* tetragonal Ta2AgPd3Cu2 (space group I4/mmm): MACE-MPA-0 (machine-learned potential) transverse wave speed c_T in a polycrystalline solid 2.054 km/s, Debye temperature Θ_D from the average sound velocity 276.1 K
* triclinic Ga4Al2PBi2Sb3 (space group P1): PET-OMat-S (machine-learned potential) transverse wave speed c_T in a polycrystalline solid 2.227 km/s, Debye temperature Θ_D from the average sound velocity 238.2 K
* monoclinic RbCdBiBr2Cl4 (space group C2): PET-OMAD-S (machine-learned potential) transverse wave speed c_T in a polycrystalline solid 1.101 km/s, Debye temperature Θ_D from the average sound velocity 113.2 K
* monoclinic Cd3ZnTe2Se2 (space group C2): PET-OMat-S (machine-learned potential) transverse wave speed c_T in a polycrystalline solid 1.746 km/s, Debye temperature Θ_D from the average sound velocity 184.9 K
* cubic Sc6MgZnO2 (space group Fm-3m): r²SCAN transverse wave speed c_T in a polycrystalline solid 4.468 km/s, Debye temperature Θ_D from the average sound velocity 568.7 K
* tetragonal MgScTi4Co6 (space group I4/mmm): MACE-MPA-0 (machine-learned potential) transverse wave speed c_T in a polycrystalline solid 3.093 km/s, Debye temperature Θ_D from the average sound velocity 431.0 K
* monoclinic Cu4Al2InGaO8 (space group C2/m): SevenNet-l3i5 (machine-learned potential) transverse wave speed c_T in a polycrystalline solid 3.214 km/s, Debye temperature Θ_D from the average sound velocity 476.2 K
* orthorhombic Ba3SrSe3Te (space group Pmmm): MACE-MPA-0 (machine-learned potential) transverse wave speed c_T in a polycrystalline solid 2.187 km/s, Debye temperature Θ_D from the average sound velocity 216.1 K
* orthorhombic In4AlPSb4 (space group Imm2): GGA-PBEsol transverse wave speed c_T in a polycrystalline solid 2.109 km/s, Debye temperature Θ_D from the average sound velocity 222.2 K
* Pd4Ag3AuZn2 (space group Amm2): r²SCAN transverse wave speed c_T in a polycrystalline solid 1.971 km/s, Debye temperature Θ_D from the average sound velocity 265.0 K
* Cs2Pb2I3Br3 (space group Pmc21): PET-MAD-S 1.6 (machine-learned potential) transverse wave speed c_T in a polycrystalline solid 1.045 km/s, Debye temperature Θ_D from the average sound velocity 99.76 K
* orthorhombic AlIn2As3 (space group Cmc2_1): PET-OMat-S (machine-learned potential) transverse wave speed c_T in a polycrystalline solid 2.443 km/s, Debye temperature Θ_D from the average sound velocity 268.7 K
* cubic Ta3Mo13 (space group Pm-3m): GGA-PBEsol (remark: doubtful) transverse wave speed c_T in a polycrystalline solid 3.247 km/s, Debye temperature Θ_D from the average sound velocity 431.4 K
* Ag6Cu3AlIn2 (space group C2/m): MACE-MPA-0 (machine-learned potential) transverse wave speed c_T in a polycrystalline solid 1.548 km/s, Debye temperature Θ_D from the average sound velocity 202.9 K
* cubic V12Ge3As (space group Fm-3): PET-OMat-S (machine-learned potential) transverse wave speed c_T in a polycrystalline solid 2.910 km/s, Debye temperature Θ_D from the average sound velocity 408.8 K
* hexagonal Mg2FeGa3 (space group P6_3/mmc): GGA-PBEsol transverse wave speed c_T in a polycrystalline solid 2.835 km/s, Debye temperature Θ_D from the average sound velocity 374.9 K